With HSE12s+SOC, we obtain for the BaScAu(100) surface (P4/nmm) (12.0 Å thick) (remark: doubtful: it includes the strain energy of another functional's geometry) a surface energy of 0.71 J/m2.